crystal, system, method, remark, result
abstraction reaction Ga(C2H5)3 + NH2 → Ga(CH3CH)(C2H5)2 + NH3 in the gas phase, -, PBE0-D3(BJ)//ωB97X-D3(BJ), the same calculation in ωB97M-V missed its lab check on activation energies, 298 K activation enthalpy for the doublet channel measured from the separated-reactant asymptote -28.0 kJ/mol
gas-phase protolysis Mo(CH2CHCH2)Cp(CO)2 + CH3CH(CH3)OH → Mo(CH3CH(CH3)O)Cp(CO)2 + CH3CHCH2, -, PBE0-D3(BJ)//ωB97X-D3(BJ), the same calculation in ωB97M-V missed its lab check on activation energies, enthalpy of the singlet transition state relative to the separated reactants at 298 K 84.2 kJ/mol
protonolysis reaction Pt(CH3)(NH2)(CO)2(g) + NH3(g) → Pt(NH2)2(CO)2(g) + CH4(g), -, PW6B95-D3(BJ)//ωB97X-D3(BJ), the same calculation in ωB97M-V missed its lab check on activation energies, enthalpy of the singlet transition state relative to the separated reactants at 298 K 208.3 kJ/mol
gas-phase reaction of CrO2Cl2 with HN(CH3)2 giving CrO2(N(CH3)2)Cl and HCl, -, CCSD(T)//ωB97X-D3(BJ), "the same calculation in ωB97M-V missed its lab check on activation energies; its basis overbinds saddles with such heavy atoms, so the barrier is probably too low", enthalpy of the singlet transition state relative to the separated reactants at 298 K 20.8 kJ/mol
protonolysis reaction HfCl4(g) + CH3SH(g) → Hf(CH3S)Cl3(g) + HCl(g), -, PBE0-D3(BJ)//ωB97X-D3(BJ), the same calculation in ωB97M-V missed its lab check on activation energies; the saddle lies below the separated products, enthalpy of the singlet transition state relative to the separated reactants at 298 K 44.8 kJ/mol
protonolysis reaction Hf(CH3O)(NH2)3(g) + NH3(g) → Hf(NH2)4(g) + CH3OH(g), -, CCSD(T)//ωB97X-D3(BJ), "the same calculation in ωB97M-V missed its lab check on activation energies; the saddle lies below the separated products; its basis overbinds saddles with such heavy atoms, so the barrier is probably too low", enthalpy of the singlet transition state relative to the separated reactants at 298 K 33.0 kJ/mol
"protolysis of Ta(C5H5)(CO)4 with HCOOH in the gas phase, yielding Ta(HCOO)(CO)4 + CpH", -, PBE0-D3(BJ)//ωB97X-D3(BJ), the same calculation in ωB97M-V missed its lab check on activation energies, enthalpy of the singlet transition state relative to the separated reactants at 298 K 134.8 kJ/mol
gas-phase protolysis Ti(N(CH3)2)2Cl2 + HCl → Ti(N(CH3)2)Cl3 + HN(CH3)2, -, PBE0-D3(BJ)//ωB97X-D3(BJ), the same calculation in ωB97M-V missed its lab check on activation energies, enthalpy of the singlet transition state relative to the separated reactants at 298 K -23.7 kJ/mol
gas-phase silylation NbH3Cp2 + Si2H6 → NbH2(SiH3)Cp2 + SiH4, -, PW6B95-D3(BJ)//ωB97X-D3(BJ), not checked against measurements, enthalpy of the singlet transition state relative to the separated reactants at 298 K 163.3 kJ/mol
"gas-phase addition MoO2(pentane-2,4-dionato)2 + CH3OH → MoO(CH3O)(pentane-2,4-dionato)2(OH)", acac: acetylacetonate, PBE0-D3(BJ)//ωB97X-D3(BJ), "not checked against measurements; part of the path wasn't followed, so the barrier may be higher", enthalpy of the singlet transition state relative to the separated reactants at 298 K 89.5 kJ/mol
the gas-phase protolysis Ta(NH2)2Br3 + NH3 → Ta(NH2)3Br2 + HBr, -, CCSD(T)//ωB97X-D3(BJ), "the same calculation in ωB97M-V missed its lab check on activation energies; the saddle lies below the separated products; its basis overbinds saddles with such heavy atoms, so the barrier is probably too low", enthalpy of the singlet transition state relative to the separated reactants at 298 K 29.3 kJ/mol
the gas-phase protolysis MoCp2Cl2 + HCOOH → Mo(HCOO)CpCl2 + CpH, -, ωB97M-V//ωB97X-D3(BJ), this method missed its lab check on activation energies, ΔH‡(298 K) relative to separated reactants on the triplet surface 119.3 kJ/mol
abstraction reaction IrCl(CO)3 + SiCl3 → Ir(CO)3 + SiCl4 in the gas phase, -, r2SCAN-D4//ωB97X-D3(BJ), the same calculation in ωB97M-V missed its lab check on activation energies; strong spin-orbit coupling is left out, 298 K activation enthalpy for the doublet channel measured from the separated-reactant asymptote -56.6 kJ/mol
gas-phase ligand exchange Ni(CH2CHCH2)Cp + SiH2I2 → NiCpI + SiH2ICH2CHCH2, -, PBE0-D3(BJ)//ωB97X-D3(BJ), not checked against measurements, ΔH‡(298 K) relative to separated reactants on the triplet surface 63.1 kJ/mol
protonolysis reaction Ta(CH3O)(CH3)3Cl(g) + CH3OH(g) → Ta(CH3O)2(CH3)3(g) + HCl(g), -, PW6B95-D3(BJ)//ωB97X-D3(BJ), the same calculation in ωB97M-V missed its lab check on activation energies, enthalpy of the singlet transition state relative to the separated reactants at 298 K 16.6 kJ/mol
gas-phase abstraction Rh(EtCp)(cod) + H → Rh(cyclo[C(CH2CH2)CHCHCHCH])(cod) + H2, "cod: 1,5-cyclooctadiene", PW6B95-D3(BJ)//ωB97X-D3(BJ), the same calculation in ωB97M-V missed its lab check on activation energies, 298 K activation enthalpy for the doublet channel measured from the separated-reactant asymptote 28.1 kJ/mol
abstraction reaction Al(C2H5)3 + O → Al(C2H4)(C2H5)2 + OH in the gas phase, -, ωB97M-V//ωB97X-D3(BJ), this method missed its lab check on activation energies; the saddle lies below the separated products, ΔH‡(298 K) relative to separated reactants on the triplet surface -155.4 kJ/mol
the gas-phase silylation MoO2I2 + Si2Cl6 → MoO2(SiCl3)I + SiCl3I, -, r2SCAN-D4//ωB97X-D3(BJ), not checked against measurements; a lower saddle may exist, enthalpy of the singlet transition state relative to the separated reactants at 298 K 235.5 kJ/mol
metathesis reaction AlHCl2 + SiH4 → AlH2Cl + SiH3Cl in the gas phase, -, r2SCAN-D4//ωB97X-D3(BJ), not checked against measurements; the saddle lies below the separated products, enthalpy of the singlet transition state relative to the separated reactants at 298 K 66.9 kJ/mol
gas-phase abstraction Ti(N(CH3)2)2Cl2 + CH3 → Ti(CH3NCH2)(N(CH3)2)Cl2 + CH4, -, PBE0-D3(BJ)//ωB97X-D3(BJ), the same calculation in ωB97M-V missed its lab check on activation energies, 298 K activation enthalpy for the doublet channel measured from the separated-reactant asymptote 15.8 kJ/mol
protonolysis reaction HfFI3(g) + HF(g) → HfF2I2(g) + HI(g), -, PW6B95-D3(BJ)//ωB97X-D3(BJ), the same calculation in ωB97M-V missed its lab check on activation energies, enthalpy of the singlet transition state relative to the separated reactants at 298 K 2.0 kJ/mol
gas-phase addition Mo((CH3)3CN)2Cl2 + BCl3 → Mo(BCl2NC(CH3)3)((CH3)3CN)Cl3, -, ωB97M-V//ωB97X-D3(BJ), not checked against measurements, enthalpy of the singlet transition state relative to the separated reactants at 298 K 9.8 kJ/mol
the gas-phase oxidative addition Cu(acac) + CH3OH → CuH(CH3O)(acac), acac: acetylacetonate, PBE0-D3(BJ)//ωB97X-D3(BJ), the same calculation in ωB97M-V missed its lab check on activation energies; the saddle lies below the product, enthalpy of the singlet transition state relative to the separated reactants at 298 K 93.2 kJ/mol
metathesis reaction Rh(C2H5)2Cl + Zn(C2H5)2 → Rh(C2H5)3 + Zn(C2H5)Cl in the gas phase, -, PBE0-D3(BJ)//ωB97X-D3(BJ), not checked against measurements; the saddle lies below the separated products, enthalpy of the singlet transition state relative to the separated reactants at 298 K -63.1 kJ/mol
the gas-phase ligand exchange RhHCl2 + SiH4 → RhH2Cl + SiH3Cl, -, PBE0-D3(BJ)//ωB97X-D3(BJ), not checked against measurements, ΔH‡(298 K) relative to separated reactants on the triplet surface 50.4 kJ/mol
protonolysis reaction BBr2NH2(g) + NH3(g) → BBr(NH2)2(g) + HBr(g), -, CCSD(T)//ωB97X-D3(BJ), "the same calculation in ωB97M-V missed its lab check on activation energies; its basis overbinds saddles with such heavy atoms, so the barrier is probably too low", enthalpy of the singlet transition state relative to the separated reactants at 298 K 19.1 kJ/mol
vapor-phase conversion of RhH(CO)3 into RhH2F(CO)3 via HF oxidative addition, -, PBE0-D3(BJ)//ωB97X-D3(BJ), the same calculation in ωB97M-V missed its lab check on activation energies, enthalpy of the singlet transition state relative to the separated reactants at 298 K 138.6 kJ/mol
gas-phase oxygen transfer TaHCp2 + N2O → TaH(O)Cp2 + N2, -, r2SCAN-D4//ωB97X-D3(BJ), the same calculation in ωB97M-V missed its lab check on activation energies; strong spin-orbit coupling is left out; a far lower saddle may exist, ΔH‡(298 K) relative to separated reactants on the triplet surface 28.9 kJ/mol
gas-phase reaction Ir(Me-amd)(CO)2 + H → Ir(CH3NC(CH3)NCH2)(CO)2 + H2, "Me-amd: N,N'-dimethylacetamidinate", PW6B95-D3(BJ)//ωB97X-D3(BJ), the same calculation in ωB97M-V missed its lab check on activation energies, 298 K activation enthalpy for the doublet channel measured from the separated-reactant asymptote 1.6 kJ/mol
metathesis reaction RhF6 + TiCl4 → RhClF5 + TiCl3F in the gas phase, -, ωB97M-V//ωB97X-D3(BJ), not checked against measurements; the saddle lies below the separated products, 298 K activation enthalpy along the spin-quartet route from the free reactants -81.3 kJ/mol
insertion channel of the gas-phase SiF2 + VCl4 reaction leading to V(SiClF2)Cl3, -, r2SCAN-D4//ωB97X-D3(BJ), the same calculation in ωB97M-V missed its lab check on activation energies, 298 K activation enthalpy for the doublet channel measured from the separated-reactant asymptote -6.1 kJ/mol
abstraction reaction Ga(C2H5)3 + CH3 → Ga(CH3CH)(C2H5)2 + CH4 in the gas phase, -, ωB97M-V//ωB97X-D3(BJ), this method missed its lab check on activation energies, 298 K activation enthalpy for the doublet channel measured from the separated-reactant asymptote 38.5 kJ/mol